Simulation summary

Calculations on rhombohedral Li2VNbO6 (R-3) with PBE+U yield a mh* (harmonic average over directions) of 1.968 m_0.
With LDA, we obtain for rhombohedral ordered In0.5GaAl0.5O3 (R3) (remark: doubtful) a mh* (harmonic average over directions) of 1.592 m_0.